Computed values

We ran DD-PBE0 on HSE06 geometries on the yttrium–phosphorus complex (Y_Ge–P_Ge) in quartz-type germanium oxide (q = +1, S = 1/2, approximately C1 symmetry) (remark: a lower, rearranged state exists) and found that its total spin-up minus spin-down population of the Ge atoms is -0.01 electrons, its total spin-up minus spin-down population of the O atoms is 1.01 electrons, its total spin-up minus spin-down population of the P atoms is 0.00 electrons and its total spin-up minus spin-down population of the Y atoms is -0.01 electrons.
When P on Ge's site next to a vacancy of Ge in diamond-cubic Ge in Fd-3m (at the measured lattice, charge 0, spin 1/2, about Cs symmetry) is calculated with r2SCAN on HSE06 geometries (remark: probably depends on the cell's size; sensitive to the k-mesh), the total spin-up minus spin-down population of the Ge atoms is 0.99 electrons and the total spin-up minus spin-down population of the P atoms is 0.01 electrons.